AlMe2Cl adsorbed on α-cristobalite SiO2(101) with 4.9 single silanols per nm², coverage 0.61 per nm², intact | ωB97M-V//r2SCAN+rVV10 (remark: the same calculation in r2SCAN+rVV10 missed its lab check; counts from the monomer, though the vapour can be largely dimers) | E_ads (negative for stable adsorption): -1.39 eV